Crystal & Space group & System & Theory & Remark & Result \\
\hline
ordered GaSe₀.₁₂₅S₀.₈₇₅ & Cm & - & r2SCAN+D3(BJ) & - & harmonic average of the effective mass of holes over crystal directions 0.455 mₑ; mixing energy relative to GaSe and GaS in the P6̄m2 structure 3.638 meV per atom \\
spinel MgSc2Se4 & Fd-3m & - & r2SCAN & - & harmonic average of the effective mass of holes over crystal directions 0.461 mₑ \\
Cs₄Ga₂H₈ClF & I4/mmm & - & r2SCAN & - & harmonic average of the effective mass of holes over crystal directions 1.078 mₑ; mixing energy relative to Cs₂GaH₄F and Cs₂GaH₄Cl in the P4/mmm structure -7.220 meV per atom \\
wurtzite AlN & - & - & PBEsol & - & harmonic average of the effective mass of holes over crystal directions 0.679 mₑ; median optical excitation energy 8.598 eV \\
Be₂SiCN₄ & I4̄ & - & SG4 & - & harmonic average of the effective mass of holes over crystal directions 0.663 mₑ; mixing energy relative to BeCN₂ and BeSiN₂ in the I4̄2d structure 71.99 meV per atom \\
Li2AgAsSe4 & I-42m & - & vdW-DF-C09 & - & harmonic average of the effective mass of holes over crystal directions 1.198 mₑ \\
Sr3CaAl4O10 & P1 & - & PBEsol & doubtful & harmonic average of the effective mass of holes over crystal directions 1.371 mₑ \\
InAl₅SbAs₅ & Pm & - & TPSS & - & harmonic average of the effective mass of holes over crystal directions 0.237 mₑ \\
TiVO₄ & P2₁/m & - & r2SCAN & doubtful & harmonic average of the effective mass of holes over crystal directions 5.856 mₑ \\
ScBr2I & C2/m & - & rVV10 & - & harmonic average of the effective mass of holes over crystal directions 0.665 mₑ; shear modulus (VRH average) 8.10 GPa; modulus of elasticity (Hill average) 21.11 GPa; ν_VRH 0.304 \\
InAl₂As₃ & Cc & - & SOGGA & - & harmonic average of the effective mass of holes over crystal directions 0.168 mₑ \\
TiSnPtS₆ & Cm & 2D form, 2-layer stack & LDA & - & harmonic average of the effective mass of holes over crystal directions 0.320 mₑ \\
RbKBa₄Bi₂O₁₀ & C2/m & - & PBEsol+D3(BJ) & doubtful & harmonic average of the effective mass of holes over crystal directions 1.833 mₑ \\
Lu2ScCuO6 & P-1 & - & r2SCAN & doubtful & harmonic average of the effective mass of holes over crystal directions 1.274 mₑ \\
NaIrS₂ & P3̄m1 & - & r2SCAN & - & harmonic average of the effective mass of holes over crystal directions 0.914 mₑ \\
ordered GaTe₀.₅S₀.₅ & C2/m & - & MGGAC & - & harmonic average of the effective mass of holes over crystal directions 0.460 mₑ \\